According to r2SCAN+rVV10, Li4CaAs2 (R-3m) has a magnetic moment of 0.00 Bohr magnetons per atom.